Relaxed structures from a DFT study of the reaction Si-O-H* + InMe3 → Si-O-InMe2* + CH4 (next cycle's ligand exchange; following O-H* + SiCl4 → O-SiCl3* + HCl and then O-SiCl3* + H2O → O-SiCl2(OH)* + HCl and then O-SiCl2(OH)* + H2O → O-SiCl(OH)2* + HCl and then O-SiCl(OH)2* + H2O → O-Si(OH)3* + HCl; the grafted Si is bonded to one O of the surface) on α-cristobalite SiO2(101) with 4.9 single silanols per nm²

They can include metastable forms, forms that only their symmetry keeps from distorting, and reference structures, such as a clean host or a free molecule. Many lattices were held, and may come from another functional. Learned potentials proposed many of the starting structures, and made any amorphous part.

A slab (3 C, 27 H, 1 In, 67 O and 33 Si atoms), relaxed in r2SCAN+rVV10 with the first 40 atoms held:
131
Lattice="12.8567 0 0 -2.0524 12.6918 0 0 0 27.5" pbc="T T F"
H 7.08 2.814 6
H 3.353 5.987 6
H -0.375 9.16 6
H 8.755 12.333 6
H 1.73 0.184 6.474
H 10.859 3.357 6.474
H 7.132 6.53 6.474
H 3.405 9.703 6.474
O 5.86 1.102 7.332
O 2.133 4.275 7.332
O 11.262 7.448 7.332
O 7.535 10.621 7.332
Si 6.589 2.542 7.355
Si 2.862 5.715 7.355
Si -0.866 8.888 7.355
Si 8.264 12.061 7.355
Si 2.254 0.294 7.843
O 9.266 0.518 7.774
Si 11.383 3.467 7.843
O 5.539 3.691 7.774
Si 7.656 6.64 7.843
O 1.812 6.864 7.774
Si 3.929 9.813 7.843
O 10.942 10.037 7.774
O 0 2.816 7.898
O 9.129 5.989 7.898
O 5.402 9.162 7.898
O 1.675 12.335 7.898
Si 5.232 0.017 8.345
O 2.383 1.84 8.29
Si 1.505 3.19 8.345
O 11.512 5.013 8.29
Si 10.634 6.363 8.345
O 7.785 8.186 8.29
Si 6.907 9.536 8.345
O 4.058 11.358 8.29
O 7.806 2.577 8.414
O 4.078 5.75 8.414
O 0.351 8.923 8.414
O 9.48 12.096 8.414
Si 5.382 4.896 8.845
Si 10.775 11.239 8.841
Si 9.105 1.717 8.85
O 10.409 2.672 8.867
O 6.682 5.853 8.864
Si 1.652 8.064 8.854
O 2.95 9.027 8.865
O -0.772 12.189 8.87
O 1.55 3.803 9.84
O 10.66 7.01 9.825
O 6.941 10.201 9.815
O 5.213 0.613 9.851
O 8.9 1.121 10.337
O 5.222 4.312 10.34
O 1.492 7.467 10.347
O 10.521 10.647 10.318
O 5.492 8.525 11.193
O 0.157 2.146 11.324
Si 0.926 3.567 11.306
O 9.315 5.306 11.275
Si 10.046 6.748 11.294
Si 6.299 9.925 11.263
Si 4.646 0.437 11.351
O 1.791 11.731 11.482
O -0.106 4.762 11.638
O 3.663 1.663 11.723
O 9.01 7.928 11.669
O 5.281 11.12 11.652
Si 9.478 1.302 11.84
Si 5.783 4.559 11.841
Si 11.1 10.809 11.813
Si 2.009 7.661 11.873
O -0.295 10.127 11.884
O 10.946 0.644 11.969
O 7.23 3.886 12.058
O 3.488 7.054 12.095
O 9.619 2.862 12.221
O 5.924 6.128 12.184
O 2.114 9.232 12.242
O -1.569 12.362 12.227
Si 5.03 7.464 12.334
O 5.878 0.493 12.4
Si 12.468 1.027 12.359
O 2.095 3.624 12.429
Si 8.776 4.234 12.372
O 11.237 6.787 12.389
O 7.463 9.911 12.381
Si 1.182 10.537 12.386
O 8.47 0.529 12.846
Si 3.464 2.857 12.804
O 4.727 3.852 12.832
Si -0.318 5.908 12.765
O 0.972 6.879 12.835
Si 8.795 9.088 12.785
O 10.084 10.069 12.825
Si 5.112 12.277 12.767
O 5.257 8.149 13.794
O -0.245 1.626 13.863
O 8.925 4.832 13.869
O 1.127 10.951 13.94
H 9.823 4.949 14.206
O -0.658 5.218 14.202
H 6.13 8.03 14.192
O 4.777 11.616 14.227
O 3.275 2.291 14.321
O 8.481 8.484 14.254
H -0.245 4.368 14.391
H 5.008 10.686 14.351
H 0.142 1.022 14.515
H 11.482 8.482 14.541
H 4.032 1.82 14.714
H 9.248 8.236 14.794
H 2.184 1.115 14.943
H 2.544 8.497 14.889
H 3.269 12.301 15.114
O 1.889 0.242 15.29
H 2.285 6.795 15.268
Si 1.058 11.865 15.258
O 4.492 0.022 15.425
C 11.371 8.277 15.608
H 10.947 7.276 15.742
C 2.323 7.797 15.699
H 10.715 9.025 16.063
H 3.143 7.838 16.42
O 0.803 10.778 16.466
In 0.449 8.346 16.635
H 0.652 11.126 17.35
C 0.307 8.642 18.792
H -0.493 9.347 19.037
H 1.248 9.02 19.201
H 0.078 7.704 19.305

A slab (3 C, 27 H, 1 In, 67 O and 33 Si atoms), relaxed in r2SCAN+rVV10 with the first 40 atoms held:
131
Lattice="12.8567 0 0 -2.0524 12.6918 0 0 0 27.5" pbc="T T F"
H 7.08 2.814 6
H 3.353 5.987 6
H -0.375 9.16 6
H 8.755 12.333 6
H 1.73 0.184 6.474
H 10.859 3.357 6.474
H 7.132 6.53 6.474
H 3.405 9.703 6.474
O 5.86 1.102 7.332
O 2.133 4.275 7.332
O 11.262 7.448 7.332
O 7.535 10.621 7.332
Si 6.589 2.542 7.355
Si 2.862 5.715 7.355
Si -0.866 8.888 7.355
Si 8.264 12.061 7.355
Si 2.254 0.294 7.843
O 9.266 0.518 7.774
Si 11.383 3.467 7.843
O 5.539 3.691 7.774
Si 7.656 6.64 7.843
O 1.812 6.864 7.774
Si 3.929 9.813 7.843
O 10.942 10.037 7.774
O 0 2.816 7.898
O 9.129 5.989 7.898
O 5.402 9.162 7.898
O 1.675 12.335 7.898
Si 5.232 0.017 8.345
O 2.383 1.84 8.29
Si 1.505 3.19 8.345
O 11.512 5.013 8.29
Si 10.634 6.363 8.345
O 7.785 8.186 8.29
Si 6.907 9.536 8.345
O 4.058 11.358 8.29
O 7.806 2.577 8.414
O 4.078 5.75 8.414
O 0.351 8.923 8.414
O 9.48 12.096 8.414
Si 5.382 4.895 8.847
Si 10.774 11.239 8.841
Si 9.105 1.717 8.85
O 10.409 2.673 8.866
O 6.681 5.854 8.863
Si 1.651 8.064 8.853
O 2.95 9.025 8.866
O -0.773 12.188 8.869
O 5.213 0.614 9.849
O 1.551 3.802 9.84
O 10.665 7.014 9.823
O 6.94 10.208 9.812
O 8.901 1.125 10.338
O 5.227 4.309 10.341
O 1.49 7.463 10.348
O 10.519 10.639 10.313
O 5.488 8.547 11.199
Si 0.945 3.584 11.318
O 9.321 5.317 11.276
Si 10.052 6.757 11.291
Si 6.295 9.947 11.261
Si 4.652 0.462 11.355
O 0.159 2.176 11.36
O 1.79 11.763 11.507
O -0.069 4.804 11.636
O 3.681 1.7 11.711
O 9.016 7.937 11.666
O 5.286 11.144 11.652
Si 9.489 1.311 11.838
Si 5.786 4.564 11.841
Si -1.746 10.817 11.803
Si 2.014 7.686 11.865
O -0.285 10.134 11.868
O 10.955 0.655 11.956
O 7.238 3.902 12.062
O 3.486 7.064 12.1
O 9.629 2.873 12.214
O 5.93 6.141 12.159
O 2.129 9.255 12.22
O -1.562 12.371 12.197
Si 5.033 7.47 12.325
O 5.895 0.525 12.391
Si 12.474 1.031 12.373
O 2.115 3.654 12.435
Si 8.784 4.242 12.371
O 11.244 6.803 12.389
O 7.467 9.932 12.374
Si 1.186 10.558 12.396
O 8.484 0.544 12.849
Si 3.475 2.867 12.824
O 4.733 3.877 12.845
Si -0.302 5.937 12.765
Si 8.796 9.106 12.77
O 10.093 10.074 12.819
Si 5.118 12.302 12.771
O 0.973 6.938 12.864
O 5.253 8.132 13.799
O 12.6 1.577 13.893
O 8.951 4.842 13.868
O 1.116 10.891 13.961
H 9.852 4.883 14.215
O -0.638 5.252 14.206
H 6.136 8.035 14.183
O 8.456 8.502 14.239
O 4.782 11.647 14.23
O 3.276 2.284 14.32
H -0.179 4.433 14.425
H 11.411 8.55 14.383
H 5.04 10.73 14.374
H 0.19 0.974 14.513
H 3.962 1.679 14.685
H 9.19 8.143 14.752
H 2.147 1.055 14.902
H 3.207 12.362 15.115
O 1.83 0.186 15.224
H 3.203 7.98 15.207
O 4.41 0.086 15.343
Si 1.018 11.814 15.338
C -1.334 8.411 15.459
H 11.238 7.393 15.732
In 0.722 8.768 15.95
H 10.918 9.151 15.99
C 2.646 7.87 16.138
H 2.564 6.808 16.374
O 0.867 10.771 16.515
H 3.185 8.386 16.935
H -0.592 7.864 18.416
H 0.269 9.428 18.634
H 1.134 7.88 18.892
C 0.177 8.396 18.981
H -0.119 8.408 20.03

A slab (3 C, 27 H, 1 In, 67 O and 33 Si atoms), relaxed in r2SCAN+rVV10 with the first 40 atoms held:
131
Lattice="12.8567 0 0 -2.0524 12.6918 0 0 0 27.5" pbc="T T F"
H 7.08 2.814 6
H 3.353 5.987 6
H -0.375 9.16 6
H 8.755 12.333 6
H 1.73 0.184 6.474
H 10.859 3.357 6.474
H 7.132 6.53 6.474
H 3.405 9.703 6.474
O 5.86 1.102 7.332
O 2.133 4.275 7.332
O 11.262 7.448 7.332
O 7.535 10.621 7.332
Si 6.589 2.542 7.355
Si 2.862 5.715 7.355
Si -0.866 8.888 7.355
Si 8.264 12.061 7.355
Si 2.254 0.294 7.843
O 9.266 0.518 7.774
Si 11.383 3.467 7.843
O 5.539 3.691 7.774
Si 7.656 6.64 7.843
O 1.812 6.864 7.774
Si 3.929 9.813 7.843
O 10.942 10.037 7.774
O 0 2.816 7.898
O 9.129 5.989 7.898
O 5.402 9.162 7.898
O 1.675 12.335 7.898
Si 5.232 0.017 8.345
O 2.383 1.84 8.29
Si 1.505 3.19 8.345
O 11.512 5.013 8.29
Si 10.634 6.363 8.345
O 7.785 8.186 8.29
Si 6.907 9.536 8.345
O 4.058 11.358 8.29
O 7.806 2.577 8.414
O 4.078 5.75 8.414
O 0.351 8.923 8.414
O 9.48 12.096 8.414
Si 5.382 4.896 8.846
Si 10.775 11.239 8.841
Si 9.105 1.717 8.85
O 10.409 2.671 8.867
O 6.681 5.853 8.863
Si 1.652 8.064 8.854
O 2.949 9.028 8.865
O -0.772 12.188 8.87
O 1.55 3.804 9.84
O 10.659 7.01 9.824
O 6.942 10.203 9.814
O 5.211 0.612 9.852
O 8.899 1.121 10.337
O 5.224 4.314 10.342
O 1.493 7.465 10.347
O 10.521 10.649 10.317
O 5.488 8.531 11.19
O 0.156 2.152 11.327
Si 0.926 3.572 11.307
O 9.31 5.311 11.274
Si 10.043 6.752 11.292
Si 6.297 9.929 11.261
Si 4.646 0.443 11.353
O 1.787 11.74 11.492
O -0.104 4.769 11.636
O 5.281 11.126 11.647
O 3.668 1.674 11.721
O 9.011 7.935 11.665
Si 9.478 1.306 11.84
Si 5.783 4.565 11.842
Si 11.099 10.814 11.813
Si 2.008 7.666 11.872
O -0.297 10.132 11.883
O 10.946 0.648 11.967
O 7.229 3.891 12.062
O 3.487 7.059 12.096
O 9.618 2.866 12.216
O 5.924 6.135 12.18
O 2.113 9.238 12.234
O -1.569 12.367 12.223
Si 5.029 7.47 12.333
O 5.881 0.498 12.399
Si 12.467 1.031 12.36
O 2.095 3.63 12.43
Si 8.775 4.239 12.373
O 11.235 6.788 12.387
O 7.46 9.914 12.38
Si 1.18 10.54 12.388
O 8.471 0.532 12.847
Si 3.464 2.864 12.806
O 4.724 3.864 12.836
Si -0.319 5.913 12.765
O 0.969 6.887 12.835
Si 8.794 9.093 12.783
O 10.079 10.078 12.823
Si 5.113 12.28 12.766
O 5.26 8.157 13.792
O -0.246 1.626 13.866
O 8.93 4.834 13.87
O 1.122 10.941 13.946
H 9.829 4.947 14.207
O -0.66 5.223 14.202
H 6.135 8.038 14.188
O 4.778 11.617 14.225
O 3.275 2.293 14.32
O 8.479 8.487 14.251
H 5.003 10.686 14.349
H -0.23 4.384 14.402
H 0.138 1.02 14.517
H -1.355 8.485 14.493
H 4.028 1.813 14.71
H 9.247 8.238 14.79
H 2.182 1.114 14.942
H 2.568 8.514 14.862
H 3.273 12.307 15.1
O 1.891 0.24 15.288
H 2.321 6.813 15.255
Si 1.063 11.867 15.257
O 4.494 0.031 15.404
C 11.391 8.308 15.565
H 10.943 7.321 15.726
C 2.348 7.82 15.677
H 10.752 9.081 16.003
H 3.164 7.872 16.402
O 0.826 10.787 16.475
In 0.464 8.351 16.603
H 0.683 11.139 17.36
C 0.314 8.576 18.769
H -0.512 9.239 19.041
H 1.241 8.976 19.19
H 0.126 7.613 19.251

A slab (3 C, 27 H, 1 In, 67 O and 33 Si atoms), relaxed in r2SCAN+rVV10 with the first 40 atoms held:
131
Lattice="12.8567 0 0 -2.0524 12.6918 0 0 0 27.5" pbc="T T F"
H 7.08 2.814 6
H 3.353 5.987 6
H -0.375 9.16 6
H 8.755 12.333 6
H 1.73 0.184 6.474
H 10.859 3.357 6.474
H 7.132 6.53 6.474
H 3.405 9.703 6.474
O 5.86 1.102 7.332
O 2.133 4.275 7.332
O 11.262 7.448 7.332
O 7.535 10.621 7.332
Si 6.589 2.542 7.355
Si 2.862 5.715 7.355
Si -0.866 8.888 7.355
Si 8.264 12.061 7.355
Si 2.254 0.294 7.843
O 9.266 0.518 7.774
Si 11.383 3.467 7.843
O 5.539 3.691 7.774
Si 7.656 6.64 7.843
O 1.812 6.864 7.774
Si 3.929 9.813 7.843
O 10.942 10.037 7.774
O 0 2.816 7.898
O 9.129 5.989 7.898
O 5.402 9.162 7.898
O 1.675 12.335 7.898
Si 5.232 0.017 8.345
O 2.383 1.84 8.29
Si 1.505 3.19 8.345
O 11.512 5.013 8.29
Si 10.634 6.363 8.345
O 7.785 8.186 8.29
Si 6.907 9.536 8.345
O 4.058 11.358 8.29
O 7.806 2.577 8.414
O 4.078 5.75 8.414
O 0.351 8.923 8.414
O 9.48 12.096 8.414
Si 9.102 1.718 8.848
Si 5.383 4.896 8.848
O 10.41 2.668 8.868
O 6.682 5.853 8.864
Si 1.651 8.063 8.854
O 2.951 9.023 8.866
Si 10.774 11.237 8.85
O -0.773 12.187 8.869
O 5.233 0.619 9.846
O 1.538 3.808 9.84
O 10.684 7.016 9.817
O 6.938 10.198 9.817
O 8.865 1.138 10.335
O 5.229 4.322 10.349
O 1.476 7.464 10.346
O 10.525 10.658 10.336
O 9.33 5.266 11.208
O 5.509 8.504 11.196
Si 4.641 0.408 11.331
O 0.199 2.092 11.292
Si 0.927 3.537 11.309
Si 10.053 6.714 11.266
Si 6.301 9.913 11.266
O 1.792 11.694 11.403
O 8.987 7.87 11.63
O 3.654 1.633 11.695
O -0.121 4.711 11.673
O 5.277 11.096 11.665
Si 9.449 1.299 11.835
O 10.913 0.63 11.918
Si 5.771 4.552 11.859
Si 1.986 7.652 11.873
O -0.307 10.15 11.933
Si 11.073 10.793 11.852
O 7.235 3.915 12.085
O 3.471 7.055 12.084
O 5.892 6.118 12.231
Si 12.423 1.032 12.34
O 9.602 2.852 12.251
Si 5.008 7.465 12.341
O 2.085 9.217 12.257
O -1.648 12.339 12.31
O 5.854 0.451 12.404
O 2.104 3.599 12.421
Si 8.79 4.245 12.351
O 11.224 6.752 12.38
O 7.477 9.904 12.375
Si 1.19 10.551 12.381
O 8.446 0.527 12.844
Si 3.46 2.809 12.796
O 4.729 3.803 12.834
Si -0.33 5.879 12.781
O 0.966 6.844 12.835
Si 8.773 9.016 12.757
O 10.07 9.98 12.831
Si 5.1 12.256 12.777
O 12.515 1.764 13.782
O 9.012 4.931 13.813
O 5.205 8.171 13.799
O 1.225 11.053 13.901
H 9.918 4.899 14.156
O -0.722 5.249 14.227
H 6.102 8.125 14.162
O 8.398 8.325 14.183
O 4.804 11.605 14.247
O 3.25 2.206 14.291
H 4.951 10.656 14.345
H 8.773 7.454 14.362
H 12.171 1.277 14.547
H -0.179 4.549 14.612
H 3.992 1.719 14.701
H 2.119 1.01 14.914
H 9.81 11.73 14.989
H 3.332 12.362 15.156
Si 1.16 11.813 15.316
O 1.943 0.166 15.39
H 10.676 0.289 15.442
O 4.543 0.06 15.461
C 9.404 12.312 15.823
H 1.045 2.986 15.92
O 0.966 10.681 16.446
H 8.905 11.604 16.491
H 12.292 3.229 16.642
C 0.414 2.762 16.787
In 0.211 0.591 16.969
H 0.667 10.958 17.318
H 0.877 3.207 17.669
H -1.057 11.097 18.497
C -0.95 12.179 18.621
H 0.108 12.438 18.744
H -1.443 12.443 19.561

A slab (3 C, 27 H, 1 In, 67 O and 33 Si atoms), relaxed in r2SCAN+rVV10 with the first 40 atoms held:
131
Lattice="12.8567 0 0 -2.0524 12.6918 0 0 0 27.5" pbc="T T F"
H 7.08 2.814 6
H 3.353 5.987 6
H -0.375 9.16 6
H 8.755 12.333 6
H 1.73 0.184 6.474
H 10.859 3.357 6.474
H 7.132 6.53 6.474
H 3.405 9.703 6.474
O 5.86 1.102 7.332
O 2.133 4.275 7.332
O 11.262 7.448 7.332
O 7.535 10.621 7.332
Si 6.589 2.542 7.355
Si 2.862 5.715 7.355
Si -0.866 8.888 7.355
Si 8.264 12.061 7.355
Si 2.254 0.294 7.843
O 9.266 0.518 7.774
Si 11.383 3.467 7.843
O 5.539 3.691 7.774
Si 7.656 6.64 7.843
O 1.812 6.864 7.774
Si 3.929 9.813 7.843
O 10.942 10.037 7.774
O 0 2.816 7.898
O 9.129 5.989 7.898
O 5.402 9.162 7.898
O 1.675 12.335 7.898
Si 5.232 0.017 8.345
O 2.383 1.84 8.29
Si 1.505 3.19 8.345
O 11.512 5.013 8.29
Si 10.634 6.363 8.345
O 7.785 8.186 8.29
Si 6.907 9.536 8.345
O 4.058 11.358 8.29
O 7.806 2.577 8.414
O 4.078 5.75 8.414
O 0.351 8.923 8.414
O 9.48 12.096 8.414
Si 9.103 1.718 8.848
Si 5.383 4.896 8.849
O 10.41 2.669 8.868
O 6.682 5.853 8.864
Si 1.65 8.063 8.854
O 2.951 9.023 8.866
Si 10.774 11.237 8.851
O -0.773 12.187 8.869
O 5.232 0.618 9.846
O 1.539 3.808 9.839
O 10.684 7.016 9.817
O 6.938 10.197 9.817
O 8.866 1.14 10.336
O 1.474 7.462 10.344
O 10.524 10.658 10.336
O 5.229 4.323 10.35
O 9.328 5.264 11.203
O 5.508 8.504 11.197
Si 4.642 0.409 11.332
O 0.203 2.088 11.289
Si 0.928 3.535 11.308
Si 10.051 6.712 11.264
Si 6.302 9.912 11.267
O 1.794 11.694 11.408
O 8.984 7.867 11.628
O 3.654 1.633 11.696
O -0.123 4.707 11.672
O 5.279 11.097 11.665
Si 9.45 1.302 11.836
O 10.915 0.635 11.919
Si 5.769 4.553 11.861
Si 1.983 7.65 11.872
O -0.308 10.149 11.932
Si 11.071 10.791 11.852
O 7.233 3.917 12.087
O 3.469 7.053 12.082
O 5.89 6.119 12.235
Si 12.426 1.032 12.34
O 9.6 2.854 12.255
Si 5.004 7.465 12.342
O 2.082 9.215 12.255
O -1.65 12.336 12.313
O 5.857 0.453 12.403
O 2.103 3.599 12.421
Si 8.789 4.247 12.35
O 11.221 6.749 12.379
O 7.477 9.901 12.376
Si 1.188 10.55 12.382
O 8.448 0.527 12.843
Si 3.458 2.808 12.798
O 4.727 3.802 12.835
Si -0.333 5.876 12.778
O 0.964 6.841 12.833
Si 8.773 9.011 12.757
O 10.071 9.975 12.83
Si 5.102 12.257 12.776
O 12.524 1.768 13.782
O 9.011 4.941 13.809
O 5.198 8.172 13.8
O 1.216 11.046 13.905
H 9.917 4.904 14.155
O -0.723 5.246 14.226
H 6.092 8.124 14.168
O 8.403 8.316 14.182
O 4.802 11.607 14.246
O 3.246 2.203 14.292
H 8.755 7.431 14.342
H 4.958 10.66 14.35
H 12.183 1.279 14.547
H -0.185 4.539 14.602
H 3.988 1.714 14.701
H 2.112 1.001 14.923
H 9.8 11.717 14.936
H 3.335 12.36 15.144
Si 1.164 11.809 15.319
O 1.946 0.158 15.403
H 10.667 0.276 15.389
O 4.546 0.058 15.453
C 9.388 12.292 15.772
H 1.067 2.963 16.004
H 8.877 11.58 16.427
O 0.984 10.68 16.454
H 12.25 3.169 16.572
C 0.363 2.72 16.806
In 0.182 0.547 16.957
H 0.706 10.959 17.332
H 0.734 3.17 17.729
H -1.098 11.019 18.427
C -1.024 12.096 18.602
H 0.019 12.374 18.789
H -1.571 12.308 19.524

A slab (3 C, 27 H, 1 In, 67 O and 33 Si atoms), relaxed in r2SCAN+rVV10 with the first 40 atoms held:
131
Lattice="12.8567 0 0 -2.0524 12.6918 0 0 0 27.5" pbc="T T F"
H 7.08 2.814 6
H 3.353 5.987 6
H -0.375 9.16 6
H 8.755 12.333 6
H 1.73 0.184 6.474
H 10.859 3.357 6.474
H 7.132 6.53 6.474
H 3.405 9.703 6.474
O 5.86 1.102 7.332
O 2.133 4.275 7.332
O 11.262 7.448 7.332
O 7.535 10.621 7.332
Si 6.589 2.542 7.355
Si 2.862 5.715 7.355
Si -0.866 8.888 7.355
Si 8.264 12.061 7.355
Si 2.254 0.294 7.843
O 9.266 0.518 7.774
Si 11.383 3.467 7.843
O 5.539 3.691 7.774
Si 7.656 6.64 7.843
O 1.812 6.864 7.774
Si 3.929 9.813 7.843
O 10.942 10.037 7.774
O 0 2.816 7.898
O 9.129 5.989 7.898
O 5.402 9.162 7.898
O 1.675 12.335 7.898
Si 5.232 0.017 8.345
O 2.383 1.84 8.29
Si 1.505 3.19 8.345
O 11.512 5.013 8.29
Si 10.634 6.363 8.345
O 7.785 8.186 8.29
Si 6.907 9.536 8.345
O 4.058 11.358 8.29
O 7.806 2.577 8.414
O 4.078 5.75 8.414
O 0.351 8.923 8.414
O 9.48 12.096 8.414
Si 5.383 4.896 8.846
Si 10.775 11.239 8.841
Si 9.105 1.717 8.851
O 10.409 2.671 8.867
O 6.681 5.853 8.864
Si 1.653 8.064 8.853
O 2.95 9.028 8.866
O -0.772 12.189 8.87
O 1.55 3.803 9.84
O 10.661 7.01 9.824
O 6.941 10.202 9.815
O 5.212 0.613 9.851
O 8.899 1.12 10.337
O 5.222 4.313 10.341
O 1.492 7.466 10.346
O 10.523 10.647 10.317
O 5.488 8.53 11.195
O 0.159 2.151 11.33
Si 0.927 3.572 11.308
O 9.312 5.31 11.277
Si 10.044 6.751 11.293
Si 6.299 9.927 11.264
Si 4.649 0.442 11.353
O 1.793 11.738 11.491
O -0.101 4.77 11.637
O 3.667 1.67 11.722
O 9.011 7.933 11.666
O 5.284 11.126 11.651
Si 9.48 1.305 11.839
Si 5.784 4.562 11.841
Si 11.102 10.812 11.812
Si 2.009 7.665 11.87
O -0.292 10.131 11.88
O 10.947 0.646 11.965
O 7.23 3.889 12.06
O 3.487 7.054 12.09
O 9.621 2.865 12.217
O 5.924 6.132 12.182
O 2.118 9.237 12.234
O -1.567 12.365 12.222
Si 5.028 7.466 12.334
O 5.884 0.5 12.398
Si 12.468 1.028 12.36
O 2.098 3.631 12.429
Si 8.776 4.236 12.373
O 11.236 6.789 12.387
O 7.463 9.913 12.382
Si 1.184 10.539 12.386
O 8.475 0.533 12.847
Si 3.465 2.861 12.806
O 4.727 3.859 12.835
Si -0.317 5.915 12.765
O 0.97 6.89 12.834
Si 8.797 9.09 12.785
O 10.084 10.074 12.822
Si 5.116 12.282 12.767
O 5.25 8.15 13.795
O -0.245 1.619 13.868
O 8.925 4.83 13.872
O 1.126 10.939 13.945
H 9.823 4.945 14.211
O -0.659 5.229 14.204
H 6.119 8.024 14.201
O 4.779 11.623 14.227
O 3.275 2.292 14.321
O 8.486 8.486 14.254
H -0.22 4.398 14.413
H 5.014 10.695 14.357
H 0.138 1.011 14.517
H 11.481 8.466 14.551
H 4.029 1.814 14.711
H 9.256 8.247 14.795
H 2.185 1.108 14.948
H 2.556 8.461 14.916
H 3.279 12.309 15.095
O 1.898 0.234 15.297
H 2.247 6.763 15.281
Si 1.07 11.862 15.258
O 4.5 0.03 15.404
C 11.367 8.299 15.624
C 2.312 7.761 15.72
H 10.917 7.315 15.793
H 10.731 9.078 16.055
H 3.128 7.773 16.445
O 0.839 10.78 16.475
In 0.447 8.349 16.65
H 0.706 11.132 17.361
C 0.301 8.636 18.81
H -0.492 9.349 19.059
H 1.244 8.997 19.229
H 0.058 7.696 19.313

A slab (2 C, 23 H, 1 In, 67 O and 33 Si atoms), relaxed in r2SCAN+rVV10 with the first 40 atoms held:
126
Lattice="12.8567 0 0 -2.0524 12.6918 0 0 0 27.5" pbc="T T F"
H 7.08 2.814 6
H 3.353 5.987 6
H -0.375 9.16 6
H 8.755 12.333 6
H 1.73 0.184 6.474
H 10.859 3.357 6.474
H 7.132 6.53 6.474
H 3.405 9.703 6.474
O 5.86 1.102 7.332
O 2.133 4.275 7.332
O 11.262 7.448 7.332
O 7.535 10.621 7.332
Si 6.589 2.542 7.355
Si 2.862 5.715 7.355
Si -0.866 8.888 7.355
Si 8.264 12.061 7.355
Si 2.254 0.294 7.843
O 9.266 0.518 7.774
Si 11.383 3.467 7.843
O 5.539 3.691 7.774
Si 7.656 6.64 7.843
O 1.812 6.864 7.774
Si 3.929 9.813 7.843
O 10.942 10.037 7.774
O 0 2.816 7.898
O 9.129 5.989 7.898
O 5.402 9.162 7.898
O 1.675 12.335 7.898
Si 5.232 0.017 8.345
O 2.383 1.84 8.29
Si 1.505 3.19 8.345
O 11.512 5.013 8.29
Si 10.634 6.363 8.345
O 7.785 8.186 8.29
Si 6.907 9.536 8.345
O 4.058 11.358 8.29
O 7.806 2.577 8.414
O 4.078 5.75 8.414
O 0.351 8.923 8.414
O 9.48 12.096 8.414
Si 9.104 1.72 8.848
Si 10.773 11.235 8.848
O 10.411 2.67 8.868
Si 5.383 4.896 8.85
O 6.683 5.853 8.863
Si 1.65 8.065 8.856
O 2.953 9.022 8.866
O -0.775 12.186 8.87
O 1.54 3.796 9.842
O 10.688 7.017 9.816
O 6.966 10.199 9.812
O 5.207 0.607 9.856
O 8.874 1.154 10.342
O 10.509 10.627 10.319
O 5.23 4.338 10.357
O 1.473 7.486 10.355
O 9.345 5.261 11.209
O 5.518 8.495 11.166
Si 6.315 9.899 11.247
Si 0.946 3.553 11.322
Si 10.057 6.714 11.263
Si 4.636 0.414 11.358
O 0.195 2.123 11.363
O 1.772 11.712 11.46
O 8.982 7.864 11.622
O 5.279 11.082 11.615
O -0.1 4.743 11.652
Si 9.473 1.312 11.837
O 3.681 1.649 11.759
Si 11.076 10.768 11.826
O 10.938 0.659 11.913
Si 5.769 4.571 11.869
Si 1.982 7.683 11.882
O -0.311 10.11 11.895
O 7.236 3.934 12.086
O 3.467 7.076 12.081
O 5.893 6.138 12.249
O -1.621 12.319 12.242
O 9.596 2.858 12.285
Si 5.004 7.482 12.327
O 2.087 9.241 12.29
O 5.884 0.43 12.398
Si 12.452 1.005 12.372
O 2.129 3.641 12.421
Si 8.789 4.256 12.36
O 11.224 6.767 12.381
O 7.473 9.894 12.374
Si 1.154 10.558 12.418
Si 8.775 9.008 12.75
Si 5.136 12.241 12.724
O 8.479 0.502 12.83
Si -0.323 5.898 12.766
O 0.962 6.874 12.846
O 10.067 9.98 12.824
Si 3.467 2.835 12.854
O 4.738 3.834 12.854
O 9.006 4.967 13.813
O 5.192 8.235 13.769
O 12.519 1.555 13.893
O 1.09 11.018 13.945
H 6.084 8.185 14.144
H 9.908 4.92 14.165
O -0.706 5.232 14.204
O 8.413 8.309 14.176
H 4.859 10.543 14.187
O 4.941 11.511 14.194
H 8.724 7.404 14.305
O 3.241 2.3 14.354
H 0.133 0.958 14.505
H -0.202 4.464 14.493
H 6.696 2.2 14.633
H 3.86 1.614 14.75
H 2.009 1.114 14.939
O 1.714 0.213 15.182
Si 1.002 11.953 15.284
O 4.336 0.211 15.403
H 8.22 1.836 15.474
C 7.136 1.891 15.584
In 6.302 0.001 16.141
H 6.894 2.645 16.336
H 0.278 10.224 16.514
O 0.901 10.951 16.563
H 3.672 10.206 16.965
C 4.287 10.984 17.42
H 5.304 10.618 17.563
H 3.857 11.229 18.393
